At the Boltzmann transport at a constant relaxation time (r²SCAN's bands fitted to HSE06's, with spin-orbit coupling) level, Sr2AlNbO6 [Fm-3m] (temperature: 600, bands: hse06, doping: 21) shows a CRTA Seebeck coefficient α at a p-type doping level of 10²¹ cm⁻³ and 600 K of 208 μV/K, a hole conductivity effective mass at p = 10²¹ cm⁻³ and 600 K of 1.76 m0, a p-type Fermi surface complexity factor N_v*K* (10²¹ cm⁻³, 600 K) of 5.0, a p-type power factor maximised over carrier concentration at 600 K for a 10 fs scattering time of 68.8 μW/(cm K²), a peak thermoelectric power factor (PF) for holes along the most favourable axis at 600 K with a constant relaxation time of 10 fs of 68.8 μW/(cm K²) and a p-type PF_best/PF_worst at 600 K and the optimal doping for the best axis of 1.0.
According to PBE, Li3Sr2Al [P63/mmc] has a magnetic moment of 0.00 μ_B/atom.